Computed values

the reaction CH3CH2I* → CH3CHI* + H* on Ru(0001) precovered with 5.9 Cl per nm² (1.02 nm² cell) was studied in harmonic transition-state theory on rev-vdW-DF2 (remark: this method missed its lab check on clean surfaces' barriers; the barrier may be too high, as the path starts above the reactants' lowest state; any barrier to entering the layer is left out), where its log10 of the reactive uptake coefficient at 300 °C, excluding site blocking by the layer equals -1.8.